Calculated properties

Ir2CoZn, slab model of the (100) surface, ~9 Å thick, outermost Co replaced by Mn | DFT-HSE06 | computed VBM–CBM gap 0.00 eV
AuSn4Sb in C2/c, (001) surface, 5.9 Å film | DFT-r2SCAN | electronic DOS in a window of about ±0.2 eV centered on the Fermi energy 0.363 states/eV per atom
ordered BaPdSe0.5S1.5 in Pm, No. 6 | WC | formation energy from the elements -1.34 eV/atom
Pd2TlSe3 in P-3m1, Ge substituting for Tl, 1 in 6 | DFT-PBEsol (remark: doubtful: it relaxed to a cell whose proportions differ from the given one's by over 8%) | substitution energy E_sub 0.79 eV
Mg2Sc6O in Fm-3m, (111) surface, 15.6 Å film | DFT-PBEsol | electronic DOS in a window of about ±0.2 eV centered on the Fermi energy 1.111 states/eV per atom
YRu2GeSi, slab model of the (100) surface, ~8 Å thick, outermost Ru replaced by Co | DFT-HSE06 | maximum spin magnetic moment on a single atom 1.931 μ_B
ordered Hf0.5Zr0.5SnSe4 in P-1, No. 2 | r2SCAN+D3(BJ) | Zr–neighbour distance averaged over the 6 closest atoms 2.704 angstrom
(101) TiV3 surface in P4/nmm, No. 129, 8.7 Å thick film | MEAM (force field) | E_surf 2.85 J/m^2
Sr2PdZn in R3m, (11-20) surface, 4.4 Å film | DFT-PBEsol | E_surf 0.62 J/m^2
Ta2Ru5Rh in Amm2 | DFT-PBEsol | volume 14.3 Å^3/atom
(10-10) Y3Rh2NiIn3 surface in P-62m, No. 189, 19.3 Å thick film | HISS | computed VBM–CBM gap 0.00 eV
K2LiRhH6 in Fm-3m | RPA@r2SCAN (remark: doubtful: it includes the strain energy of another functional's geometry) | formation energy from the elements -0.35 eV/atom